[rVV10+U] CoO (cobalt monoxide), (001) film, t ≈ 12 Å, outermost Co atoms replaced with Mn: work function Φ = 3.56 eV
[DFT (PBEsol)] Pb2Se3Sn4Te3 (P2/m, No. 10): Hill shear modulus = 29.23 GPa, VRH-averaged elastic modulus E = 73.34 GPa, ν_VRH = 0.255, vL (polycrystal) = 3.534 km/s, polycrystalline shear wave velocity = 2.027 km/s, elastic-constant Debye temperature TD = 217.3 K
[MS2] Tl3AsSe2S (Cm), (010) surface, 14.4 Å film: electron affinity = 3.50 eV
[SevenNet-l3i5+D3(BJ) (machine-learned potential)] AlB3P4 (P-43m, No. 215): average volume per atom = 12.6 Å³/atom
[TPSS] Ta5NbC6 (P2/m), P substituting for C (site 3 of 4), 8.33% P: density of states N(E) averaged over approximately EF ± 0.4 eV = 0.295 states/eV per atom
[r²SCAN+D4] AsIn6P2Sb3 (P31m, No. 157), (10-10) facet, slab thickness = 13.4 Å: ionization energy = 4.90 eV
[DFT (PBE)] SrFe2As2 (Sr-122) (I4/mmm, No. 139), neutral Sr vacancy (V_Sr), 25-site supercell (remark: doubtful): mean outward relaxation of the nearest neighbours around the defect = -0.014 Å, maximum host-atom displacement Δr_max = 0.097 Å
[PET-OMat-S (machine-learned potential)] Sc-Os compound ScOs2 (P6_3/mmc, No. 194): heat of formation = -0.39 eV/atom
[DFT (LDA)] AlInLa2N12Sc8 (C2/m, No. 12) (remark: doubtful: it includes the strain energy of another functional's geometry): heat of formation = -1.77 eV/atom
[DFT (PBEsol)] Fe-Co compound FeCo2 (P-3m1, No. 164), (0001) facet, slab thickness = 18.2 Å: density of states N(E) averaged over approximately EF ± 0.2 eV = 1.237 states/eV per atom, degree of spin polarisation around EF = -55.71 %, largest single-site spin moment (m_max) = 2.359 μ_B
[DFT (PBEsol)] Ga4PSb3 (P-43m, No. 215): density of states N(E) averaged over approximately EF ± 0.4 eV = 0.040 states/eV per atom, ΔH_mix relative to GaP (F-43m) and GaSb (F-43m) = 48.33 meV per atom
[DFT (PBE)] Al4As2PSb (P-42m, No. 111), P-site Ge (Ge_P), 1-in-4 replacement (remark: doubtful): energy of substitution = 1.77 eV